Simulation summary

| compound | symmetry | functional | IP [eV] |
|---|---|---|---|
| tetragonal Cd<sub>3</sub>BeTe<sub>4</sub>(102) | I-42m | r2SCAN+rVV10 | 5.54 |
| triclinic BeZr<sub>4</sub>Ta<sub>2</sub>Br<sub>12</sub>(100) | P-1 | r2SCAN+rVV10 | 4.03 |